Computed values

[HSE06+D3(BJ)] ordered In0.25Ga0.75Se0.75S0.25 [R3m, rhombohedral]: computed widest gap near the Fermi level = 1.692 eV, computed gap between filled and empty levels = 1.692 eV
[r2SCAN+D4] ordered InTe0.375Se0.375S0.25 [Pm, monoclinic]: computed widest gap near the Fermi level = 0.846 eV, computed gap between filled and empty levels = 0.846 eV
[DD-RSH-CAM] NaScIn2Cl6 [R3], neutral In interstitial, 30-atom cell (remark: doubtful: the run may have ended in a false, metastable or unconverged electronic or spin state): computed widest gap near the Fermi level = 1.576 eV, computed gap between filled and empty levels = 0.000 eV, net spin moment of the cell = 0.500 μB, largest spin moment on one atom = 0.069 μB
[MS0] CsBi2Br7 [P-1], Pb substituting for Bi (site 2 of 2), 1 in 8: computed widest gap near the Fermi level = 2.542 eV, computed gap between filled and empty levels = 0.319 eV
[HSE06 hybrid DFT] Zn4SSe3 [Cm]: computed widest gap near the Fermi level = 2.544 eV, computed gap between filled and empty levels = 2.544 eV
[DFT (PBEsol)] In3Ga2AlN6 [P2, monoclinic], O atom occupying a N lattice site (ON) (next to 2 Ga and 2 In), substituted fraction x = 1/12 (remark: doubtful: it relaxed to a cell whose proportions differ from the given one's by over 8%): computed widest gap near the Fermi level = 0.518 eV, computed gap between filled and empty levels = 0.000 eV
[HSE12] Li2PbSnS2Se2 [C2, monoclinic]: computed widest gap near the Fermi level = 2.811 eV, computed gap between filled and empty levels = 2.811 eV
[HSE06 hybrid DFT] Ga2MnWO8 [Cmmm, orthorhombic], Sn atom occupying a Ga lattice site (SnGa), substituted fraction x = 1/8: computed widest gap near the Fermi level = 1.397 eV, computed gap between filled and empty levels = 0.000 eV, net spin moment of the cell = 13 μB, largest spin moment on one atom = 2.929 μB
[vdW-DF3-opt2] delafossite AgInO2 [R-3m]: computed widest gap near the Fermi level = 0.307 eV, computed gap between filled and empty levels = 0.307 eV [experiment: band gap = 2.0 eV]
[vdW-DF-cx] Cd5ZnS3Se3 [R3, rhombohedral], neutral Cd vacancy (VCd) (site 1 of 3), supercell size: 24 atoms: computed widest gap near the Fermi level = 0.854 eV, computed gap between filled and empty levels = 0.000 eV
[HISS] wurtzite-stannite MgCu2SiSe4, Bi atom occupying a Si lattice site (BiSi), substituted fraction x = 1/4: computed widest gap near the Fermi level = 1.506 eV, net spin moment of the cell = 1 μB, largest spin moment on one atom = 0.147 μB
[r2SCAN+rVV10] Pb3CdSn2Se6 [P1, triclinic], neutral Se vacancy (VSe) (next to 2 Cd, 2 Pb and 2 Sn), supercell size: 24 atoms: computed widest gap near the Fermi level = 0.453 eV, computed gap between filled and empty levels = 0.453 eV
[HSE06 hybrid DFT] Sn2Sb2STe4 [P-3m1, trigonal], Ge atom occupying a Sb lattice site (GeSb), substituted fraction x = 1/8: computed widest gap near the Fermi level = 0.324 eV, computed gap between filled and empty levels = 0.000 eV
[r2SCAN+rVV10] Al3B2N5 [R3m], neutral N vacancy (site 5 of 5), 40-atom cell: computed widest gap near the Fermi level = 2.250 eV, computed gap between filled and empty levels = 0.130 eV
[RS-DDH] Fr2AgInCl6 [Fm-3m, cubic]: computed widest gap near the Fermi level = 3.454 eV, computed gap between filled and empty levels = 3.454 eV
[HSE06 hybrid DFT] stannite Cu2CdSiTe4: computed widest gap near the Fermi level = 1.272 eV, computed gap between filled and empty levels = 1.272 eV